Compound	Space group	Method	Remark	Result
Ni10Si3O16	#166	r²SCAN	-	largest atomic moment 1.67 μB; magnetisation 0.00 T; lead of parallel spins over the best other order -91 meV per magnetic atom
Lu4ScRu3	P4/mmm	r²SCAN	-	largest atomic moment 0.65 μB; magnetisation 0.00 T; size of the spin polarisation at Fermi level 0.00 %; lead of parallel spins over the best other order -7 meV per magnetic atom
GdBiTi2O7	#4	r²SCAN+U	the magnetic order is undecided	largest atomic moment 6.87 μB; magnetisation 0.30 T; lead of parallel spins over the best other order 0.0 meV per magnetic atom
LiCu2Mn6Te9	#8	GGA-PBEsol	-	largest atomic moment 3.83 μB; magnetisation 0.00 T; size of the spin polarisation at Fermi level 0.00 %; lead of parallel spins over the best other order -29 meV per magnetic atom